- I4/mmm MoSi2(101) on Fm-3m CrN(100): r2SCAN+rVV10 (remark: this method failed a lab check: work of separation) work of separation 2.13 J/m²
- ZrH/3C-SiC (001) interface: r2SCAN with HSE06 band edges (remark: this method failed its lab check) electron barrier 0.32 eV, hole barrier 1.90 eV
- a-SiO₂/mostly crystalline HfO₂ interface with a 75/25 La/Sn mixed-oxide layer: r2SCAN (remark: a learned potential made the glass) threshold shift -0.511 V, added thickness 2.880 Å, energy per cation from its crystalline oxide -0.274 eV
- tetragonal SnO (001)/orthorhombic Zn₂SnO₄ (001) [spinel (100)] interface: r2SCAN+rVV10 with HSE06 band edges valence offset (film less substrate) 1.89 eV, conduction offset (film less substrate) -0.69 eV
- Fd-3m SrPd2(111) on P63/mmc MoSe2(0001): r2SCAN+rVV10 shortest distance across 2.72 Å, interface dipole -1.52 eV
- cubic GaAs (110)/mullite-type Bi₂Al₄O₉ (010) interface: r2SCAN+rVV10 with HSE06 band edges valence offset (film less substrate) 2.59 eV, conduction offset (film less substrate) 0.04 eV
- a-Zr₀.₆Si₀.₄O₁.₇₁N₀.₁₉–4H-SiC interface: dielectric-dependent PBE0 (remark: a learned potential made the glass) calculated insulator gap 6.043 eV
- tetragonal HgCdTe₂ (100) [zincblende (110)] on top of cubic SiGe (110): r2SCAN+rVV10 work of separation 1.23 J/m², shortest distance across 2.43 Å, interface dipole -0.50 eV
- amorphous Ga0.7Si0.3O1.65 on InGaAs2: r2SCAN (remark: a learned potential made the glass; this method failed its lab check) insulator density 3.774 g/cm³, insulator's optical permittivity 2.767
- a-P₂Zr₂O₉–Si interface: r2SCAN (remark: a learned potential made the glass; this method failed its lab check) insulator density 3.295 g/cm³, insulator's optical permittivity 2.894
- 2D heterostructure TeO₂/MoTe₂: r2SCAN+rVV10 with HSE06 band edges (remark: this method failed a lab check: barrier for holes) hole barrier from the lower sheet into the upper 1.568 eV
- WSeS on Mo0.75W0.25Se2: r2SCAN+rVV10 binding energy 17.47 meV/Å², spacing 3.467 Å, interface dipole 0.024 eV